Computed values

Within DFT (r2SCAN), AgIn4SnS8 [R3m] is found to have a plasma frequency of 2.04 eV, a rms Fermi velocity of 4.39 ×10⁵ m/s, a resistivity times mean free path of 53.9 ×10⁻¹⁶ Ω m², a lowest plasma frequency of 1.84 eV, a highest plasma frequency of 2.14 eV and a resistivity times mean free path along best axis of 47.9 ×10⁻¹⁶ Ω m².